Simulation summary

r²SCAN run on cubic HfTi7N8 (Fm-3m) finished: mean Bader charge (Hf) = 2.15 e, mean Bader charge (Ti) = 1.82 e, mean Bader charge (N) = -1.86 e
r²SCAN+rVV10 run on monoclinic C2H4N5NaO6 (C2/c) finished: mean Bader charge (Na) = 0.90 e, mean Bader charge (C) = 1.43 e, mean Bader charge (O) = -0.73 e, mean Bader charge (N) = -0.37 e, mean Bader charge (H) = 0.62 e
r²SCAN run on hexagonal Mg6CuIn2 (P-62m) finished: mean Bader charge (Mg) = 1.42 e, mean Bader charge (Cu) = -3.55 e, mean Bader charge (In) = -2.47 e
r²SCAN+rVV10 run on Pd2CrTe6 (C2/m) finished: mean Bader charge (Pd) = -0.16 e, mean Bader charge (Cr) = 0.97 e, mean Bader charge (Te) = -0.11 e
r²SCAN+rVV10 run on monoclinic Tl3Y2PuS6 (C2/m) finished: mean Bader charge (Tl) = 0.61 e, mean Bader charge (Y) = 2.01 e, mean Bader charge (Pu) = 1.81 e, mean Bader charge (S) = -1.28 e
r²SCAN run on AcBiSnO6 (P-31c) finished: mean Bader charge (Bi) = 2.60 e, mean Bader charge (Ac) = 2.43 e, mean Bader charge (Sn) = 2.55 e, mean Bader charge (O) = -1.26 e
r²SCAN run on cubic Mn2CoAl (F-43m) finished: mean Bader charge (Mn) = -0.13 e, mean Bader charge (Co) = -1.13 e, mean Bader charge (Al) = 1.40 e
r²SCAN run on Ba2Au4Zn3Bi (P-4m2) finished: mean Bader charge (Ba) = 1.35 e, mean Bader charge (Au) = -0.89 e, mean Bader charge (Zn) = 0.29 e, mean Bader charge (Bi) = -0.01 e
r²SCAN run on Zr3Ir2CuZnAl2 (Amm2) finished: mean Bader charge (Zr) = 1.66 e, mean Bader charge (Ir) = -2.66 e, mean Bader charge (Cu) = -1.98 e, mean Bader charge (Zn) = -0.21 e, mean Bader charge (Al) = 1.26 e
r²SCAN run on hexagonal Pd3Au3Zn2 (P-62m) finished: mean Bader charge (Pd) = -0.17 e, mean Bader charge (Au) = -0.19 e, mean Bader charge (Zn) = 0.54 e
r²SCAN+rVV10 run on monoclinic C12H12Br2N4O3 (P21) finished: mean Bader charge (C) = 0.55 e, mean Bader charge (H) = 0.19 e, mean Bader charge (O) = -1.25 e, mean Bader charge (N) = -1.29 e, mean Bader charge (Br) = -0.01 e
r²SCAN+rVV10 run on monoclinic LiTl2PaS4 (P2/m) finished: mean Bader charge (Li) = 0.91 e, mean Bader charge (Tl) = 0.60 e, mean Bader charge (Pa) = 2.31 e, mean Bader charge (S) = -1.10 e